Calculated properties

| formula | symmetry | case | method | remark | result |
|---|---|---|---|---|---|
| TiSi2 (titanium disilicide) | Cmcm | freestanding [001]-oriented nanowire, 0.95 nm in diameter,, 18 atoms per repeat, as Ti6Si12, 300 K, current along the wire | PBEsol on rescaled r2SCAN geometries | not checked against measurements; its moments gain little, and may vanish with more k-points | G_ball 3.87 G₀; G_ballistic/A 0.424 ×10¹⁵ S/m²; specific ballistic conductance (G/A) divided by its bulk value 1.11; σ/σ_bulk in the constant relaxation time approximation with τ = τ_bulk 0.621 |
| Ni (nickel) | Fm-3m | freestanding [110]-oriented nanowire, 0.87 nm in diameter,, 14 atoms per repeat, 300 K, current along the wire | DFT-PBEsol | not checked against measurements | G_ball 12.7 G₀; G_ballistic/A 1.66 ×10¹⁵ S/m²; specific ballistic conductance (G/A) divided by its bulk value 0.871; σ/σ_bulk in the constant relaxation time approximation with τ = τ_bulk 0.866; majority-spin fraction of the ballistic conductance 33 % |
| TaN | Fm-3m | free-standing 1.02 nm diameter [110] nanowire, 24 atoms per repeat, as Ta12N12, 300 K, current along the wire | RPBE on rescaled r2SCAN geometries | not checked against measurements | conductance in the ballistic limit (Fermi energy shifted by -0.2 eV) 5.62 G₀; conductance in the ballistic limit (Fermi energy shifted by -0.1 eV) 4.78 G₀; conductance in the ballistic limit (Fermi energy shifted by +0.1 eV) 4.99 G₀; conductance in the ballistic limit (Fermi energy shifted by +0.2 eV) 5.91 G₀ |
| Pt2Al3 intermetallic | P-3m1 | freestanding [0001]-oriented nanowire, 0.62 nm in diameter,, 10 atoms per repeat, as Al6Pt4, 300 K, current along the wire | RPBE on rescaled r2SCAN geometries | not checked against measurements; gapped, so only thermal carriers conduct and the value is very unsure | G_ball 0.0799 G₀; G_ballistic/A 0.0197 ×10¹⁵ S/m²; specific ballistic conductance (G/A) divided by its bulk value 0.0609; σ/σ_bulk in the constant relaxation time approximation with τ = τ_bulk 0.0310 |